Calculated properties

DFT (PBEsol) run on LiMoOsAl [#216] (remark: without LO-TO splitting) finished: top optical phonon = 476 cm⁻¹
HSE06 hybrid DFT run on Rb2PdF2Cl2 [Cmmm], neutral Cl interstitial, 28-atom cell, from the pure elements (remark: doubtful: it includes the strain energy of another functional's geometry) finished: defect formation energy = 1.1 eV
vdW-DF3-opt2 run on Zr3ZnO [Cmcm] finished: calculated band gap = 0.0 eV
r2SCAN+rVV10 run on Ta2W3S9Se [R3m] finished: lattice constant a = 3.246 Å, lattice constant c = 92.92 Å